First-principles data

Formula; Space group; System; Method; Result
RbAsS3; Immm; -; r2SCAN+rVV10; energy of formation -0.6 eV per atom
tetragonal MnFeNi₄Rh₂; P4/mmm; -; DFT-r2SCAN; energy of formation -0.2 eV per atom
GdO; P3m1; (0001) surface; r2SCAN+rVV10; surface energy 0.6 J/m²
Ba6Zn2Ta3WO18; I4/mmm; (116) surface; DFT-r2SCAN; surface energy 1.0 J/m²